DFT results

Within RPBE ΔSCF on r²SCAN+rVV10 geometries, a surface Pd atom (bonded to 9 Pd, and to N of the adsorbate; 0.3 Å above the adsorbate-free surface's top heavy atom; one of 3 alike) beside intact adsorbed HfCp(NMe2)3 on bare Pd(111) (coverage 0.95 per nm²) (remark: its lab check passed, but had no case like this) is found to have a Pd 3d5/2 binding energy (referenced to the Fermi level, calibrated to one measured line) of 335.39 eV and a Pd 3d5/2 chemical shift referenced to the substrate's own Pd 3d5/2 line of 0.30 eV.